First-principles data

| compound | case | theory | strain along the (110) plane normal [%] |
|---|---|---|---|
| tetragonal barium titanium oxide | (110) biaxial strain, ε = +3% | PBE | -1.333 |